Relaxed structures from a DFT study of Hf on Al's site next to a vacancy of O in Al2O3 (C2/m)

They can include metastable forms and reference structures, such as a clean host or a free molecule. Learned potentials proposed many of the starting structures, and made any amorphous part.

A periodic cell (Al75HfO113, charge +1), relaxed in HSE06:
189
Lattice="1.3653 11.6324 -5.4461 -10.4372 5.8162 -5.4461 3.1706 7.2702 10.8922" pbc="T T T"
Al -8.405 14.55 -9.283
Al -8.405 17.474 -9.282
O -8.041 11.623 -7.574
O -8.006 14.54 -7.576
O -8.008 17.452 -7.575
Al -5.21 13.081 -7.057
Al -5.214 15.995 -7.06
O -4.264 11.633 -6.764
O -4.277 14.538 -6.771
Al -2.457 14.509 -6.476
Al -8.318 10.176 -6.431
Al -8.322 13.088 -6.442
Al -8.322 15.993 -6.444
O -6.491 10.177 -5.812
O -0.586 11.616 -5.815
O -6.499 13.079 -5.814
O -6.497 15.993 -5.81
O -6.498 18.909 -5.811
O -8.476 8.728 -5.088
O -2.576 10.175 -5.08
O -8.477 11.626 -5.087
O -2.572 13.085 -5.074
O -8.484 14.533 -5.081
O -2.64 15.995 -5.082
Al -6.652 5.817 -4.45
Al -6.647 8.725 -4.452
Al -0.739 10.145 -4.454
Al -6.649 11.63 -4.451
Al -0.735 12.985 -4.468
Al -6.667 14.533 -4.453
Al -6.666 17.453 -4.451
Al -6.652 20.36 -4.449
O -4.81 8.728 -4.128
O 1.1 10.193 -4.125
O -4.809 11.628 -4.125
O 1.099 13.132 -4.122
O -4.827 14.523 -4.13
O -4.827 17.466 -4.128
Al -3.877 7.273 -3.846
Al -3.871 10.177 -3.837
Al -3.879 13.079 -3.833
Al -3.951 15.995 -3.827
O -6.967 4.363 -3.319
O -6.967 7.274 -3.32
O -1.061 8.71 -3.318
O -6.97 10.178 -3.316
O -1.05 11.594 -3.314
O -6.971 13.081 -3.317
O -6.957 15.993 -3.32
O -6.973 18.907 -3.319
O -6.968 21.811 -3.318
O -1.063 14.412 -3.239
O -3.48 4.362 -2.115
O -3.487 7.286 -2.136
O -3.471 10.186 -2.13
O -3.472 13.092 -2.128
O -3.459 15.995 -2.143
O -3.472 18.899 -2.129
Al -0.64 5.833 -1.64
Al -6.577 7.28 -1.614
Al -0.658 8.726 -1.617
Al -6.564 10.184 -1.61
Al -0.66 11.615 -1.604
Al -6.564 13.088 -1.613
Al -6.571 15.994 -1.612
Al -6.564 18.9 -1.616
Al -6.56 21.802 -1.614
Al -0.652 14.499 -1.518
Al -0.652 17.497 -1.518
O 0.254 15.998 -1.401
O -5.645 5.822 -1.325
O 0.278 7.278 -1.321
O -5.632 8.728 -1.32
O 0.278 10.171 -1.319
O -5.627 11.636 -1.323
O 0.285 13.058 -1.294
O -5.628 14.544 -1.328
O -5.629 17.444 -1.327
O -5.625 20.35 -1.325
O 0.225 4.358 -1.231
Al -3.824 5.847 -1.029
Al -3.797 8.744 -1.001
Al -3.789 11.639 -0.993
Al 2.122 13.079 -0.99
Al -3.795 14.54 -0.99
Al -3.795 17.452 -0.992
Al -3.787 20.358 -0.994
O -1.953 2.838 -0.403
O -1.954 5.884 -0.404
O -1.954 8.739 -0.368
O -7.856 10.181 -0.364
O -1.956 11.638 -0.363
O -7.857 13.086 -0.367
O -1.966 14.542 -0.34
O -1.967 17.449 -0.341
O -3.938 7.272 0.372
O -3.943 10.184 0.365
O 1.956 11.63 0.369
O -3.947 13.09 0.368
O 1.944 14.551 0.362
O -3.95 15.996 0.362
O -3.948 18.901 0.367
O -3.943 21.811 0.363
Al -2.103 7.373 0.979
Al -2.11 10.213 0.997
Al -8.014 11.63 0.995
Al -2.122 13.094 1.014
Al -2.128 15.998 1.019
Al -2.126 18.906 1.01
Hf -2.027 4.363 1.075
O -0.268 7.225 1.324
O -6.176 8.73 1.321
O -0.27 10.167 1.32
O -6.176 11.634 1.321
O -0.277 13.088 1.328
O -6.177 14.539 1.318
O -0.274 15.991 1.298
O -6.181 17.45 1.324
O -0.281 18.891 1.324
O -6.172 20.364 1.32
Al 0.684 2.991 1.617
Al 0.683 5.735 1.617
Al -5.245 7.279 1.613
Al 0.661 8.701 1.609
Al -5.239 10.183 1.612
Al 0.659 11.627 1.611
Al -5.242 13.087 1.612
Al 0.663 14.538 1.62
Al -5.246 15.995 1.606
Al 0.663 17.443 1.617
Al -5.244 18.906 1.606
O -2.416 8.763 2.133
O -2.427 11.645 2.136
O -2.436 14.548 2.143
O -2.437 17.449 2.143
O -2.436 20.356 2.131
O -2.429 5.946 2.207
O 1.056 2.911 3.33
O 1.055 5.816 3.33
O 1.062 8.725 3.315
O -4.833 10.176 3.316
O 1.062 11.634 3.316
O -4.836 13.084 3.316
O 1.064 14.542 3.321
O -4.872 16 3.318
O 1.063 17.44 3.319
O 1.049 20.34 3.309
Al -2.028 8.75 3.844
Al -2.028 11.644 3.843
Al -2.025 14.544 3.845
Al -2.025 17.447 3.845
O -1.09 10.194 4.133
O -6.989 11.622 4.122
O -1.089 13.093 4.131
O -6.989 14.52 4.123
O -1.087 15.995 4.124
O -1.08 7.305 4.152
Al 0.748 10.181 4.448
Al 0.741 18.885 4.446
Al 0.761 4.364 4.461
Al 0.759 7.281 4.454
Al -5.15 11.63 4.451
Al 0.749 13.085 4.45
Al -5.149 14.533 4.452
Al 0.75 15.988 4.455
O -3.322 8.723 5.083
O 2.577 10.178 5.077
O -3.321 11.635 5.084
O 2.581 13.084 5.076
O -3.321 14.544 5.081
O 2.584 15.99 5.081
O 0.581 5.81 5.808
O 0.594 8.725 5.814
O 0.592 11.633 5.815
O -5.31 13.092 5.81
O 0.594 14.539 5.812
Al 2.422 8.72 6.434
Al -3.482 10.18 6.442
Al 2.422 11.629 6.423
Al 2.428 14.534 6.43
O -1.639 10.175 6.776
O -1.638 13.085 6.775
Al -0.709 8.715 7.045
Al -0.702 11.63 7.057
O 2.103 7.268 7.572
O 2.115 10.18 7.566
O 2.116 13.079 7.565
Al 2.514 7.253 9.273
Al 2.532 10.151 9.252

A periodic cell (Al75HfO113, net moment 1 μB), relaxed in HSE06:
189
Lattice="1.3653 11.6324 -5.4461 -10.4372 5.8162 -5.4461 3.1706 7.2702 10.8922" pbc="T T T"
Al -8.402 14.533 -9.277
Al -8.394 17.438 -9.275
O -8.049 11.615 -7.566
O -7.997 14.532 -7.572
O -7.994 17.435 -7.569
Al -5.201 13.081 -7.057
Al -5.199 15.994 -7.059
O -4.27 11.625 -6.766
O -4.269 14.535 -6.776
Al -8.334 10.175 -6.406
Al -8.32 13.084 -6.429
Al -2.438 14.532 -6.45
Al -8.313 15.988 -6.436
O -6.5 10.174 -5.81
O -0.595 11.6 -5.812
O -6.491 13.081 -5.813
O -6.483 15.994 -5.808
O -6.489 18.906 -5.81
O -8.484 8.712 -5.081
O -2.584 10.162 -5.081
O -8.481 11.641 -5.079
O -2.58 13.062 -5.079
O -8.469 14.548 -5.079
O -2.604 15.995 -5.119
Al -6.648 5.813 -4.453
Al -0.744 10.147 -4.452
Al -0.744 13.001 -4.451
Al -6.642 14.542 -4.452
Al -6.644 17.45 -4.452
Al -6.651 20.359 -4.456
Al -6.662 8.723 -4.446
Al -6.658 11.635 -4.445
O -4.816 8.725 -4.134
O 1.099 10.166 -4.12
O -4.813 11.632 -4.125
O 1.091 13.05 -4.117
O -4.802 14.539 -4.126
O -4.804 17.454 -4.123
Al -3.883 7.272 -3.844
Al -3.881 10.177 -3.838
Al -3.873 13.082 -3.833
Al -3.868 15.996 -3.848
O -6.961 4.358 -3.32
O -6.958 7.265 -3.32
O -1.061 8.705 -3.315
O -6.96 10.179 -3.316
O -1.069 11.582 -3.309
O -6.955 13.093 -3.316
O -1.108 14.408 -3.252
O -6.955 15.997 -3.319
O -6.964 18.906 -3.32
O -6.968 21.81 -3.319
O -3.468 4.36 -2.136
O -3.498 7.282 -2.138
O -3.484 10.182 -2.131
O -3.485 13.085 -2.123
O -3.466 15.996 -2.134
O -3.483 18.907 -2.123
Al -0.645 5.846 -1.64
Al -6.567 7.275 -1.615
Al -0.66 8.729 -1.609
Al -6.566 10.183 -1.612
Al -0.658 11.617 -1.607
Al -6.564 13.09 -1.611
Al -0.663 14.5 -1.562
Al -6.563 15.996 -1.615
Al -0.664 17.493 -1.562
Al -6.56 18.902 -1.616
Al -6.563 21.804 -1.614
O 0.253 15.997 -1.42
O -5.636 5.82 -1.329
O 0.285 7.285 -1.325
O -5.636 8.73 -1.32
O 0.283 10.172 -1.317
O -5.633 11.636 -1.317
O 0.285 13.061 -1.296
O -5.629 14.544 -1.32
O -5.628 17.448 -1.32
O -5.628 20.355 -1.321
O 0.198 4.358 -1.21
Al -3.804 5.823 -1.005
Al -3.798 8.733 -0.999
Al -3.794 11.635 -0.992
Al 2.125 13.079 -1
Al -3.793 14.541 -0.996
Al -3.791 17.45 -0.997
Al -3.788 20.359 -0.992
O -1.963 2.804 -0.433
O -1.963 5.918 -0.435
O -1.959 8.754 -0.369
O -7.859 10.182 -0.368
O -1.956 11.64 -0.366
O -7.857 13.089 -0.364
O -1.962 14.541 -0.348
O -1.962 17.451 -0.348
O -3.945 7.294 0.366
O -3.948 10.194 0.365
O 1.966 11.634 0.37
O -3.947 13.091 0.37
O 1.949 14.55 0.358
O -3.949 15.996 0.366
O -3.947 18.9 0.371
O -3.942 21.806 0.366
Hf -1.809 4.362 1.039
Al -2.109 7.356 0.994
Al -2.11 10.21 0.992
Al -8.02 11.629 0.992
Al -2.12 13.096 1.004
Al -2.124 15.998 1.006
Al -2.122 18.903 1.004
O -0.273 7.308 1.327
O -6.176 8.728 1.324
O -0.266 10.192 1.323
O -6.18 11.633 1.324
O -0.275 13.096 1.327
O -6.176 14.537 1.32
O -0.273 15.996 1.293
O -6.178 17.446 1.326
O -0.281 18.895 1.322
O -6.17 20.353 1.32
Al 0.609 2.967 1.599
Al 0.61 5.757 1.598
Al -5.236 7.277 1.613
Al 0.678 8.736 1.614
Al -5.24 10.181 1.611
Al 0.668 11.643 1.609
Al -5.241 13.084 1.613
Al 0.666 14.546 1.611
Al -5.244 15.992 1.611
Al 0.663 17.447 1.61
Al -5.241 18.898 1.613
O -2.434 8.776 2.135
O -2.427 11.65 2.132
O -2.435 14.549 2.137
O -2.437 17.446 2.138
O -2.433 20.353 2.13
O -2.473 5.949 2.193
O 1.06 2.896 3.318
O 1.059 5.83 3.317
O 1.074 8.739 3.322
O -4.84 10.179 3.317
O 1.066 11.641 3.316
O -4.836 13.085 3.317
O 1.061 14.546 3.316
O -4.883 16.004 3.325
O 1.058 17.44 3.315
O 1.04 20.341 3.31
Al -2.027 8.746 3.838
Al -2.026 11.641 3.837
Al -2.029 14.541 3.841
Al -2.036 17.444 3.844
O -1.083 7.301 4.148
O -1.086 10.192 4.128
O -6.992 11.622 4.124
O -1.089 13.091 4.125
O -6.986 14.514 4.119
O -1.093 15.994 4.12
Al 0.759 4.363 4.427
Al 0.756 7.279 4.444
Al 0.752 10.186 4.45
Al 0.749 13.09 4.449
Al 0.739 18.892 4.45
Al -5.15 11.631 4.452
Al -5.154 14.535 4.461
Al 0.744 15.992 4.455
O -3.322 8.724 5.081
O 2.583 10.182 5.076
O -3.319 11.629 5.078
O 2.582 13.087 5.073
O -3.324 14.539 5.076
O 2.581 15.985 5.08
O 0.582 5.811 5.804
O 0.595 8.728 5.816
O 0.595 11.633 5.81
O -5.303 13.075 5.811
O 0.591 14.535 5.811
Al 2.423 8.717 6.434
Al -3.479 10.177 6.44
Al 2.426 11.628 6.423
Al 2.427 14.534 6.431
O -1.639 10.175 6.764
O -1.638 13.081 6.761
Al -0.709 8.717 7.049
Al -0.702 11.629 7.052
O 2.102 7.266 7.575
O 2.125 10.178 7.562
O 2.126 13.078 7.561
Al 2.505 7.252 9.281
Al 2.525 10.14 9.254

A periodic cell (Al75HfO113, charge -1), relaxed in HSE06:
189
Lattice="1.3653 11.6324 -5.4461 -10.4372 5.8162 -5.4461 3.1706 7.2702 10.8922" pbc="T T T"
Al -8.427 14.507 -9.272
Al -8.425 17.489 -9.275
O -8.009 11.657 -7.581
O -8.032 14.549 -7.569
O -8.031 17.453 -7.573
Al -5.181 13.084 -7.045
Al -5.199 16 -7.049
O -4.265 14.55 -6.75
O -4.247 11.633 -6.75
Al -8.324 10.211 -6.443
Al -8.327 13.097 -6.438
Al -2.428 14.547 -6.436
Al -8.33 16.001 -6.438
O -6.479 10.207 -5.808
O -0.588 11.664 -5.813
O -6.489 13.096 -5.81
O -6.499 15.994 -5.812
O -6.499 18.894 -5.818
O -8.467 8.775 -5.077
O -2.567 10.185 -5.085
O -8.478 11.647 -5.081
O -2.58 13.101 -5.073
O -8.484 14.538 -5.077
O -2.587 16.007 -5.073
O -8.456 5.944 -4.996
Al -6.636 8.735 -4.45
Al -0.726 10.183 -4.508
Al -6.641 11.633 -4.454
Al -0.747 13.087 -4.47
Al -6.653 14.533 -4.451
Al -6.659 17.436 -4.457
Al -6.642 5.82 -4.45
Al -6.662 20.349 -4.431
O 1.162 10.182 -4.215
O -4.796 8.741 -4.121
O -4.803 11.637 -4.115
O 1.08 13.118 -4.12
O -4.814 14.538 -4.12
O -4.82 17.436 -4.122
Al -3.874 7.279 -3.835
Al -3.854 10.188 -3.843
Al -3.87 13.09 -3.836
Al -3.878 15.989 -3.831
O -6.968 4.366 -3.299
O -6.931 7.292 -3.305
O -1.033 8.746 -3.331
O -6.954 10.19 -3.31
O -1.026 11.623 -3.328
O -6.962 13.079 -3.313
O -1.066 14.543 -3.319
O -6.974 15.978 -3.318
O -6.996 18.869 -3.331
O -6.97 21.778 -3.303
O -3.484 4.371 -2.125
O -3.473 7.278 -2.127
O -3.466 10.183 -2.133
O -3.468 13.077 -2.132
O -3.473 15.971 -2.128
O -3.446 18.835 -2.132
Al -0.695 2.963 -1.626
Al -0.675 5.846 -1.624
Al -6.558 7.278 -1.601
Al -0.665 8.739 -1.622
Al -6.567 10.178 -1.603
Al -0.662 11.639 -1.617
Al -6.573 13.073 -1.603
Al -0.66 14.544 -1.616
Al -6.579 15.963 -1.609
Al -0.661 17.445 -1.611
Al -6.6 18.848 -1.622
Al -6.42 21.841 -1.57
O 0.266 4.407 -1.332
O -5.629 5.822 -1.309
O 0.267 7.288 -1.322
O -5.621 8.732 -1.315
O 0.273 10.186 -1.327
O -5.63 11.628 -1.289
O 0.273 13.091 -1.324
O -5.628 14.52 -1.326
O 0.282 15.994 -1.328
O -5.638 17.404 -1.326
O -5.617 20.222 -1.333
Al -3.791 5.822 -0.991
Al -3.783 8.728 -0.997
Al -3.782 11.629 -0.996
Al 2.114 13.093 -0.996
Al -3.784 14.528 -0.995
Al -3.793 17.416 -0.987
Al -3.797 20.282 -1.001
O -1.973 2.94 -0.367
O -1.962 5.828 -0.37
O -1.956 8.728 -0.375
O -7.851 10.179 -0.354
O -1.954 11.631 -0.369
O -7.855 13.078 -0.354
O -1.953 14.533 -0.373
O -1.947 17.421 -0.363
O -3.947 7.271 0.371
O -3.943 10.174 0.355
O 1.948 11.621 0.362
O -3.944 13.087 0.354
O 1.953 14.532 0.358
O -3.945 15.982 0.37
O -3.935 18.856 0.376
O -3.921 21.686 0.454
Al -2.117 4.362 0.993
Al -2.111 7.266 0.99
Al -2.112 10.176 0.999
Al -2.109 13.085 0.998
Al -2.101 15.994 0.993
Al -2.101 18.897 1.001
Al -8.029 11.631 1.066
O -0.274 4.372 1.318
O -0.27 7.267 1.315
O -6.186 8.691 1.304
O -0.272 10.174 1.314
O -0.27 13.079 1.311
O -6.189 14.569 1.299
O -0.26 15.989 1.311
O -6.19 17.454 1.317
O -0.26 18.894 1.319
O -6.194 20.337 1.326
O -6.151 11.63 1.429
Al 0.67 2.925 1.602
Al 0.666 5.819 1.612
Al -5.24 7.25 1.619
Al 0.658 8.721 1.613
Al -5.237 10.132 1.592
Al 0.659 11.627 1.61
Al -5.238 13.13 1.591
Al 0.664 14.533 1.609
Al -5.244 16.01 1.613
Al 0.669 17.442 1.614
Al -5.242 18.898 1.603
O -2.42 5.813 2.127
O -2.405 8.712 2.117
O -2.425 11.629 2.128
O -2.399 14.546 2.118
O -2.402 17.444 2.134
O -2.391 20.342 2.145
O 1.069 2.914 3.312
O 1.068 5.816 3.318
O 1.059 8.718 3.317
O -4.731 10.023 3.253
O 1.048 11.623 3.315
O -4.732 13.24 3.251
O 1.042 14.521 3.314
O -4.81 16.061 3.308
O 1.05 17.446 3.315
O 1.047 20.37 3.321
Al -2.042 8.716 3.833
Al -2.035 14.543 3.833
Al -2.009 17.45 3.842
Al -2.065 11.627 3.853
O -1.09 7.265 4.119
O -1.108 10.172 4.117
O -1.113 13.08 4.121
O -6.98 14.674 4.11
O -1.084 15.99 4.127
Hf -5.532 11.632 4.409
Al -5.159 14.616 4.441
Al 0.77 15.988 4.438
Al 0.778 18.904 4.441
Al 0.76 4.364 4.458
Al 0.752 7.266 4.462
Al 0.731 10.174 4.451
Al 0.723 13.079 4.45
O -3.315 8.682 5.09
O 2.561 10.173 5.073
O -3.291 11.631 5.143
O 2.552 13.062 5.075
O -3.312 14.583 5.089
O 2.578 15.968 5.076
O 0.596 5.811 5.817
O 0.581 8.722 5.806
O 0.568 11.631 5.803
O 0.581 14.539 5.81
Al -3.471 10.179 6.446
Al 2.404 11.645 6.428
Al 2.415 14.551 6.415
Al 2.404 8.73 6.458
O -1.633 10.174 6.78
O -1.634 13.097 6.783
Al -0.702 8.72 7.062
Al -0.711 11.635 7.059
O 2.101 7.3 7.589
O 2.072 10.21 7.56
O 2.086 13.103 7.566
Al 2.653 7.24 9.321

A periodic cell (Al75HfO113, charge +1), relaxed in DD-r2SCAN (33.2% exact exchange):
189
Lattice="1.3586 11.5454 -5.41 -10.3475 5.7727 -5.41 3.1359 7.2159 10.82" pbc="T T T"
Al -8.326 14.44 -9.222
Al -8.325 17.342 -9.221
O -7.964 11.536 -7.525
O -7.929 14.431 -7.527
O -7.931 17.32 -7.526
Al -5.163 12.983 -7.01
Al -5.168 15.876 -7.014
O -4.223 11.546 -6.721
O -4.235 14.429 -6.728
Al -8.244 10.1 -6.391
Al -8.247 12.99 -6.4
Al -2.429 14.402 -6.431
Al -8.247 15.872 -6.401
O -6.432 10.1 -5.772
O -0.575 11.528 -5.774
O -6.439 12.981 -5.774
O -6.437 15.873 -5.77
O -6.439 18.767 -5.77
O -8.402 8.661 -5.057
O -8.403 11.539 -5.057
O -8.412 14.424 -5.05
O -2.614 15.875 -5.052
O -2.551 10.098 -5.049
O -2.548 12.985 -5.043
Al -6.595 5.773 -4.422
Al -6.589 8.659 -4.425
Al -0.731 10.068 -4.425
Al -6.59 11.543 -4.423
Al -0.728 12.886 -4.437
Al -6.609 14.424 -4.424
Al -6.608 17.322 -4.422
Al -6.594 20.207 -4.421
O -4.767 8.662 -4.099
O 1.094 10.116 -4.096
O -4.767 11.54 -4.096
O 1.094 13.033 -4.092
O -4.784 14.414 -4.1
O -4.784 17.335 -4.099
Al -3.839 7.218 -3.82
Al -3.832 10.1 -3.811
Al -3.841 12.981 -3.808
Al -3.909 15.875 -3.804
O -6.912 4.33 -3.297
O -6.912 7.22 -3.298
O -1.054 8.644 -3.296
O -6.916 10.101 -3.295
O -1.043 11.506 -3.291
O -6.916 12.982 -3.295
O -6.903 15.873 -3.298
O -6.918 18.766 -3.297
O -6.913 21.648 -3.296
O -1.06 14.298 -3.216
O -3.443 4.329 -2.102
O -3.451 7.231 -2.122
O -3.436 10.11 -2.116
O -3.438 12.993 -2.115
O -3.424 15.875 -2.13
O -3.437 18.758 -2.115
Al -0.637 5.79 -1.631
Al -6.524 7.225 -1.604
Al -0.654 8.66 -1.606
Al -6.512 10.107 -1.6
Al -0.656 11.528 -1.593
Al -6.512 12.989 -1.603
Al -6.519 15.874 -1.602
Al -6.512 18.759 -1.606
Al -6.508 21.639 -1.604
Al -0.649 14.389 -1.509
Al -0.649 17.367 -1.509
O 0.251 15.878 -1.398
O -5.596 5.778 -1.318
O 0.278 7.223 -1.315
O -5.584 8.662 -1.314
O 0.278 10.094 -1.312
O -5.579 11.548 -1.316
O 0.285 12.96 -1.288
O -5.58 14.435 -1.321
O -5.58 17.313 -1.321
O -5.577 20.198 -1.318
O 0.226 4.325 -1.23
Al -3.789 5.802 -1.02
Al -3.764 8.678 -0.994
Al -3.757 11.552 -0.986
Al 2.107 12.98 -0.982
Al -3.762 14.431 -0.984
Al -3.762 17.321 -0.986
Al -3.754 20.206 -0.988
O -1.935 2.815 -0.398
O -1.936 5.841 -0.399
O -1.936 8.674 -0.363
O -7.791 10.105 -0.359
O -1.938 11.551 -0.358
O -7.792 12.988 -0.362
O -1.949 14.433 -0.336
O -1.949 17.319 -0.337
O -3.908 7.219 0.367
O -3.913 10.108 0.361
O 1.938 11.543 0.364
O -3.916 12.992 0.363
O 1.926 14.442 0.357
O -3.919 15.876 0.357
O -3.917 18.759 0.362
O -3.912 21.647 0.358
Al -2.09 7.319 0.974
Al -2.095 10.137 0.989
Al -7.951 11.543 0.988
Al -2.107 12.996 1.006
Al -2.113 15.879 1.011
Al -2.11 18.765 1.003
Hf -1.999 4.33 1.073
O -0.267 7.171 1.317
O -6.128 8.665 1.314
O -0.27 10.092 1.313
O -6.128 11.547 1.314
O -0.277 12.99 1.32
O -6.129 14.43 1.31
O -0.273 15.872 1.291
O -6.132 17.319 1.316
O -0.28 18.75 1.317
O -6.124 20.211 1.312
Al 0.687 2.962 1.608
Al 0.686 5.698 1.608
Al -5.201 7.225 1.602
Al 0.657 8.637 1.598
Al -5.194 10.107 1.601
Al 0.656 11.54 1.6
Al -5.198 12.988 1.601
Al 0.66 14.43 1.609
Al -5.201 15.875 1.594
Al 0.659 17.313 1.607
Al -5.199 18.764 1.594
O -2.402 8.699 2.119
O -2.413 11.558 2.122
O -2.422 14.439 2.128
O -2.424 17.319 2.128
O -2.422 20.204 2.117
O -2.419 5.907 2.194
O 1.051 2.889 3.309
O 1.05 5.772 3.309
O 1.055 8.66 3.292
O -4.792 10.1 3.293
O 1.056 11.546 3.294
O -4.795 12.986 3.293
O 1.057 14.433 3.298
O -4.829 15.88 3.295
O 1.056 17.31 3.297
O 1.043 20.188 3.287
Al -2.017 8.684 3.818
Al -2.017 11.557 3.818
Al -2.014 14.435 3.819
Al -2.014 17.316 3.818
O -1.074 7.251 4.122
O -1.083 10.118 4.103
O -6.935 11.534 4.092
O -1.083 12.995 4.101
O -6.934 14.411 4.093
O -1.08 15.876 4.095
Al 0.751 4.331 4.433
Al 0.75 7.227 4.426
Al 0.74 10.105 4.418
Al -5.11 11.543 4.422
Al 0.741 12.987 4.421
Al -5.109 14.424 4.422
Al 0.741 15.868 4.426
Al 0.733 18.744 4.417
O 2.553 10.101 5.045
O 2.558 12.986 5.044
O -3.296 14.435 5.049
O 2.561 15.869 5.049
O -3.298 8.658 5.052
O -3.297 11.548 5.052
O 0.569 5.766 5.767
O 0.583 8.66 5.773
O 0.582 11.545 5.773
O -5.272 12.994 5.769
O 0.583 14.43 5.771
Al 2.396 8.654 6.39
Al -3.46 10.104 6.398
Al 2.396 11.542 6.38
Al 2.402 14.425 6.386
O -1.632 10.099 6.732
O -1.631 12.987 6.732
Al -0.706 8.65 6.999
Al -0.698 11.543 7.01
O 2.075 7.213 7.522
O 2.086 10.103 7.515
O 2.087 12.981 7.514
Al 2.483 7.198 9.211
Al 2.5 10.074 9.189

A periodic cell (Al75HfO113, net moment 1 μB), relaxed in DD-r2SCAN (33.2% exact exchange):
189
Lattice="1.3586 11.5454 -5.41 -10.3475 5.7727 -5.41 3.1359 7.2159 10.82" pbc="T T T"
Al -8.323 14.425 -9.215
Al -8.315 17.308 -9.213
O -7.973 11.529 -7.516
O -7.921 14.424 -7.523
O -7.918 17.305 -7.519
Al -5.155 12.983 -7.009
Al -5.153 15.874 -7.012
O -4.229 11.538 -6.723
O -4.227 14.427 -6.733
Al -8.261 10.099 -6.365
Al -8.246 12.987 -6.386
Al -2.41 14.423 -6.405
Al -8.239 15.868 -6.393
O -6.442 10.098 -5.769
O -0.585 11.512 -5.771
O -6.432 12.984 -5.772
O -6.424 15.874 -5.768
O -6.431 18.765 -5.769
O -2.58 15.875 -5.087
O -8.412 8.646 -5.049
O -2.56 10.086 -5.05
O -8.409 11.555 -5.048
O -2.558 12.963 -5.048
O -8.397 14.439 -5.048
Al -6.592 5.769 -4.423
Al -6.605 8.658 -4.418
Al -0.736 10.071 -4.422
Al -6.601 11.548 -4.416
Al -0.737 12.903 -4.421
Al -6.585 14.433 -4.422
Al -6.587 17.32 -4.423
Al -6.594 20.207 -4.427
O -4.775 8.66 -4.105
O 1.092 10.091 -4.091
O -4.772 11.545 -4.096
O 1.086 12.954 -4.088
O -4.76 14.431 -4.096
O -4.762 17.323 -4.093
Al -3.846 7.218 -3.818
Al -3.843 10.101 -3.812
Al -3.836 12.984 -3.807
Al -3.829 15.877 -3.823
O -6.906 4.326 -3.297
O -6.904 7.211 -3.298
O -1.054 8.64 -3.293
O -6.907 10.103 -3.294
O -1.061 11.494 -3.286
O -6.9 12.995 -3.294
O -6.901 15.878 -3.296
O -6.909 18.765 -3.298
O -6.914 21.647 -3.296
O -1.103 14.294 -3.227
O -3.431 4.328 -2.122
O -3.463 7.228 -2.124
O -3.45 10.107 -2.117
O -3.453 12.987 -2.109
O -3.432 15.876 -2.12
O -3.45 18.766 -2.109
Al -0.643 5.803 -1.631
Al -6.515 7.22 -1.604
Al -0.657 8.664 -1.598
Al -6.515 10.107 -1.601
Al -0.654 11.53 -1.596
Al -6.512 12.992 -1.6
Al -0.661 14.39 -1.55
Al -6.512 15.876 -1.604
Al -0.662 17.364 -1.551
Al -6.509 18.761 -1.606
Al -6.512 21.641 -1.603
O 0.251 15.877 -1.414
O -5.587 5.777 -1.322
O 0.285 7.231 -1.319
O -5.589 8.665 -1.313
O 0.283 10.096 -1.31
O -5.587 11.549 -1.31
O 0.284 12.963 -1.288
O -5.582 14.435 -1.313
O -5.581 17.318 -1.313
O -5.581 20.203 -1.314
O 0.198 4.326 -1.207
Al -3.769 5.78 -0.997
Al -3.765 8.668 -0.992
Al -3.762 11.548 -0.985
Al 2.11 12.98 -0.991
Al -3.761 14.432 -0.989
Al -3.759 17.32 -0.99
Al -3.756 20.207 -0.985
O -1.945 2.778 -0.427
O -1.944 5.879 -0.429
O -1.942 8.69 -0.364
O -7.795 10.105 -0.363
O -1.939 11.554 -0.361
O -7.792 12.991 -0.359
O -1.945 14.432 -0.342
O -1.946 17.321 -0.342
O -3.916 7.241 0.361
O -3.918 10.118 0.36
O 1.948 11.547 0.366
O -3.917 12.993 0.366
O 1.931 14.441 0.354
O -3.919 15.876 0.362
O -3.917 18.76 0.367
O -3.911 21.643 0.362
Hf -1.789 4.33 1.037
Al -2.095 7.301 0.988
Al -2.095 10.134 0.985
Al -7.957 11.542 0.985
Al -2.105 12.998 0.997
Al -2.11 15.878 1
Al -2.107 18.762 0.997
O -0.272 7.251 1.321
O -6.128 8.663 1.317
O -0.266 10.115 1.316
O -6.132 11.546 1.318
O -0.276 12.998 1.32
O -6.128 14.428 1.313
O -0.273 15.876 1.287
O -6.13 17.316 1.319
O -0.281 18.753 1.315
O -6.123 20.201 1.313
Al 0.613 2.941 1.591
Al 0.613 5.718 1.59
Al -5.192 7.222 1.603
Al 0.675 8.67 1.603
Al -5.196 10.105 1.601
Al 0.664 11.556 1.598
Al -5.198 12.986 1.603
Al 0.661 14.437 1.601
Al -5.2 15.872 1.6
Al 0.658 17.316 1.601
Al -5.197 18.757 1.602
O -2.419 8.711 2.121
O -2.414 11.562 2.119
O -2.422 14.441 2.124
O -2.425 17.316 2.125
O -2.419 20.201 2.117
O -2.462 5.912 2.182
O 1.054 2.874 3.297
O 1.053 5.787 3.297
O 1.067 8.673 3.299
O -4.799 10.103 3.295
O 1.059 11.553 3.294
O -4.795 12.987 3.295
O 1.053 14.437 3.294
O -4.841 15.884 3.302
O 1.05 17.309 3.293
O 1.033 20.188 3.287
Al -2.017 8.681 3.812
Al -2.016 11.554 3.812
Al -2.019 14.432 3.815
Al -2.026 17.314 3.819
O -1.077 7.247 4.12
O -1.08 10.116 4.099
O -6.937 11.535 4.095
O -1.083 12.994 4.096
O -6.932 14.405 4.089
O -1.087 15.874 4.092
Al 0.749 4.33 4.401
Al 0.747 7.225 4.416
Al 0.743 10.109 4.421
Al -5.111 11.544 4.423
Al 0.74 12.992 4.42
Al -5.115 14.426 4.431
Al 0.735 15.872 4.426
Al 0.729 18.751 4.421
O -3.298 8.658 5.049
O 2.558 10.106 5.044
O -3.295 11.542 5.047
O 2.558 12.989 5.041
O -3.3 14.43 5.045
O 2.556 15.865 5.048
O 0.57 5.767 5.764
O 0.584 8.663 5.775
O 0.584 11.546 5.769
O -5.266 12.978 5.77
O 0.579 14.427 5.77
Al 2.396 8.652 6.39
Al -3.457 10.101 6.397
Al 2.399 11.541 6.379
Al 2.401 14.426 6.387
O -1.632 10.099 6.722
O -1.631 12.984 6.719
Al -0.706 8.652 7.003
Al -0.699 11.542 7.006
O 2.074 7.212 7.525
O 2.095 10.101 7.511
O 2.096 12.981 7.51
Al 2.474 7.198 9.22
Al 2.493 10.064 9.191
